crystal	space group	system	theory	remark	minimum stable charge state [e]
molybdenite (MoS2)	P63/mmc, no. 194	Sr_{Mo}	hybrid DFT (HSE06)	a further charge may be stable; a lower state may be missing; the carriers may be the host's own	-2
diamond cubic Si	-	Ca_{Si}	hybrid DFT (HSE06)	a charge may not be stable	-2
Al7BN8	Cm, no. 8	Y_{Al}, ordered compound, not a random alloy, Wyckoff site 4b, 4 × N at d_avg = 1.90 Å	r2SCAN with HSE06 band edges	the carriers may be the host's own; a charge may not be stable; a further charge may be stable	-2
ordered In0.125Al0.875N	Cm, no. 8	Y_{In}, ordered phase of the alloy	DD-RSH-CAM	-	0.00
B-Ta2O5	C2/c, no. 15	F_{i}	r2SCAN with HSE06 band edges	a lower state may be missing	-1
α-Al2O3	R-3c	Co on Al's site	r2SCAN with HSE06 band edges	a further charge may be stable; this method missed its lab check	-2
zinc-blende CdS	F-43m	interstitial Cr	hybrid DFT (HSE06)	a lower state may be missing; a further charge may be stable; this method missed its lab check	0.00
GaAl7N8	Cm	interstitial Zn, an ordered alloy	DD-RSH-CAM	a charge may not be stable; a lower state may be missing; this method missed its lab check	-2
sphalerite ZnSe	-	P_{i}	r2SCAN with HSE06 band edges	a lower state may be missing; a further charge may be stable	-1
wurtzite AlN	P63mc	Pd on Al's site	hybrid DFT (HSE06)	-	-3
ScAl7N8	Cm	Ba on Sc's site, an ordered alloy	hybrid DFT (HSE06)	a further charge may be stable; not checked against measurements	-1
3C-SiC	F-43m, no. 216	Ag_{Si}	hybrid DFT (HSE06)	a charge may not be stable	-2
wurtzite GaN	-	Ru_{Ga}	DD-RSH-CAM	a lower state may be missing; a further charge may be stable	-1
ordered Hf0.5Zr0.5O2	P21, no. 4	B_{Hf}, ordered phase of the alloy	hybrid DFT (HSE06)	not checked against measurements	-1
2H-WSe2	P63/mmc, no. 194	Ti_{W}	hybrid DFT (HSE06)	this method missed its lab check	-2
diamond-cubic Ge	-	Nb_{Ge}	r2SCAN with HSE06 band edges	a charge may not be stable; a further charge may be stable; this method missed its lab check	-2